Computed values

[ωB97X-D3(BJ)] gas-phase reaction Ru(dmbd)(CO)2 + Si(NH2)4 → RuH(NHSi(NH2)3)(dmbd)(CO)2, second reactant: a molecular model of an amino group; surface modeled: silicon nitride; dmbd: 2,3-dimethylbutadiene: Hirshfeld stockholder charge of the first reactant's ruthenium atom = 0.30 e, length of the hydrogen–nitrogen bond that reacts in the second reactant = 1.01 Å, Mayer bond index for the H-N bond that reacts in the second reactant = 0.95
[a collision-limit estimate on CCSD(T)//PBE0-D3(BJ) with Lindemann falloff] gas-phase reaction CH3N(CH3)CH2CHNCH3 → CH3N(CH3)CH2CHN + CH3 (remark: not checked against measurements): lg(k_upper / s⁻¹) at 300 °C, 100 Pa of N2 = -9.3